Simulation summary

compound, space group, theory, bulk modulus B [GPa]
Cu₂GaTi, Fm3̄m, PET-OMAD-S (machine-learned potential), 132